Simulation summary

Formula	Symmetry	System	Theory	Remark	Result
Sc4Rh7Ge6	Im-3m	r2SCAN structure	HSE06 hybrid DFT	-	product ρλ of resistivity and mean free path (constant mean free path) 22.8 ×10⁻¹⁶ Ω m²
C49-titanium disilicide	-	-	LAK	not checked against measurements	product ρλ of resistivity and mean free path (constant mean free path, along a) 18.7 ×10⁻¹⁶ Ω m²; product ρλ of resistivity and mean free path (constant mean free path, along b) 43.4 ×10⁻¹⁶ Ω m²; product ρλ of resistivity and mean free path (constant mean free path, along c) 17.7 ×10⁻¹⁶ Ω m²; product ρλ of resistivity and mean free path (constant mean free path, averaged over directions) 22.6 ×10⁻¹⁶ Ω m²
Pd2As	P-62m	r2SCAN structure	DFT (PBEsol)	-	product ρλ of resistivity and mean free path (constant mean free path, along a) 14.0 ×10⁻¹⁶ Ω m²; product ρλ of resistivity and mean free path (constant mean free path, along c) 14.9 ×10⁻¹⁶ Ω m²; product ρλ of resistivity and mean free path (constant mean free path, from the conductivity's mean over directions) 14.3 ×10⁻¹⁶ Ω m²
LiIrSn4	I4/mcm	r2SCAN structure	LAK	-	product ρλ of resistivity and mean free path (constant mean free path, along a) 79.4 ×10⁻¹⁶ Ω m²; product ρλ of resistivity and mean free path (constant mean free path, along c) 23.1 ×10⁻¹⁶ Ω m²; product ρλ of resistivity and mean free path (constant mean free path, from the conductivity's mean over directions) 43.8 ×10⁻¹⁶ Ω m²
RhBi2	P-1	r2SCAN structure, axes a < b < c	r2SCAN meta-GGA	without dispersion, so weakly bound layers or chains may lie too far apart	product ρλ of resistivity and mean free path (constant mean free path, from the conductivity's mean over directions) 75.3 ×10⁻¹⁶ Ω m²
fluorite-type platinum dialuminide	-	-	HSE06 hybrid DFT	not checked against measurements	product ρλ of resistivity and mean free path (constant mean free path) 8.13 ×10⁻¹⁶ Ω m²
LaNi2AsN	Cmcm	r2SCAN structure, axes a < c < b	DFT (PBEsol)	-	product ρλ of resistivity and mean free path (constant mean free path, along a) 13.2 ×10⁻¹⁶ Ω m²; product ρλ of resistivity and mean free path (constant mean free path, along b) 17.3 ×10⁻¹⁶ Ω m²; product ρλ of resistivity and mean free path (constant mean free path, along c) 14.4 ×10⁻¹⁶ Ω m²; product ρλ of resistivity and mean free path (constant mean free path, from the conductivity's mean over directions) 14.8 ×10⁻¹⁶ Ω m²
Zr5Ni4Al	P4/m	r2SCAN structure	LAK	-	product ρλ of resistivity and mean free path (constant mean free path, along a) 28.1 ×10⁻¹⁶ Ω m²; product ρλ of resistivity and mean free path (constant mean free path, along c) 13.8 ×10⁻¹⁶ Ω m²; product ρλ of resistivity and mean free path (constant mean free path, from the conductivity's mean over directions) 20.8 ×10⁻¹⁶ Ω m²
B2 HfRu	Pm-3m	r2SCAN structure	LAK	-	product ρλ of resistivity and mean free path (constant mean free path) 25.5 ×10⁻¹⁶ Ω m²
LiSr2Ge3	Pnnm	r2SCAN structure, axes c < a < b	LAK	-	product ρλ of resistivity and mean free path (constant mean free path, along a) 80.7 ×10⁻¹⁶ Ω m²; product ρλ of resistivity and mean free path (constant mean free path, along b) 1370 ×10⁻¹⁶ Ω m²; product ρλ of resistivity and mean free path (constant mean free path, along c) 20.6 ×10⁻¹⁶ Ω m²; product ρλ of resistivity and mean free path (constant mean free path, from the conductivity's mean over directions) 48.6 ×10⁻¹⁶ Ω m²
ZrPt	Cmcm	r2SCAN structure, axes a < c < b	HSE06 hybrid DFT	the lattice has imaginary phonons at 295 K in one or more functionals	product ρλ of resistivity and mean free path (constant mean free path, along a) 13.0 ×10⁻¹⁶ Ω m²; product ρλ of resistivity and mean free path (constant mean free path, along b) 23.5 ×10⁻¹⁶ Ω m²; product ρλ of resistivity and mean free path (constant mean free path, along c) 23.9 ×10⁻¹⁶ Ω m²; product ρλ of resistivity and mean free path (constant mean free path, from the conductivity's mean over directions) 18.6 ×10⁻¹⁶ Ω m²
cubic Laves phase CuBe2	-	-	TASK	not checked against measurements	product ρλ of resistivity and mean free path (constant mean free path) 13.1 ×10⁻¹⁶ Ω m²
La11Ni4In9	Cmmm	r2SCAN structure, axes c < a < b	r2SCAN meta-GGA	-	product ρλ of resistivity and mean free path (constant mean free path, along a) 70.0 ×10⁻¹⁶ Ω m²; product ρλ of resistivity and mean free path (constant mean free path, along b) 52.8 ×10⁻¹⁶ Ω m²; product ρλ of resistivity and mean free path (constant mean free path, along c) 16.7 ×10⁻¹⁶ Ω m²; product ρλ of resistivity and mean free path (constant mean free path, from the conductivity's mean over directions) 32.2 ×10⁻¹⁶ Ω m²
LuCuSn	P63/mmc	r2SCAN structure	LAK	-	product ρλ of resistivity and mean free path (constant mean free path, along a) 20.2 ×10⁻¹⁶ Ω m²; product ρλ of resistivity and mean free path (constant mean free path, along c) 34.5 ×10⁻¹⁶ Ω m²; product ρλ of resistivity and mean free path (constant mean free path, from the conductivity's mean over directions) 23.5 ×10⁻¹⁶ Ω m²
Zr5Ir3	P63/mcm	r2SCAN structure	DFT (PBEsol)	-	product ρλ of resistivity and mean free path (constant mean free path, along a) 31.5 ×10⁻¹⁶ Ω m²; product ρλ of resistivity and mean free path (constant mean free path, along c) 10.0 ×10⁻¹⁶ Ω m²; product ρλ of resistivity and mean free path (constant mean free path, from the conductivity's mean over directions) 18.4 ×10⁻¹⁶ Ω m²
δ-niobium dihydride	-	r2SCAN structure	r2SCAN meta-GGA	-	product ρλ of resistivity and mean free path (constant mean free path) 8.15 ×10⁻¹⁶ Ω m²